First-principles data

| crystal | space group | method | barycentre of the filled part of the As 4p band referenced to the valence band edge E<sub>v</sub> [eV] | Se 4p orbital occupancy per atom | barycentre of the filled part of the Se 4p band referenced to the valence band edge E<sub>v</sub> [eV] |
|---|---|---|---|---|---|
| Bi<sub>4</sub>As<sub>2</sub>Se<sub>3</sub> | P-3m1, trigonal | r2SCAN+rVV10 | -2.34 | 4.5 | -2.57 |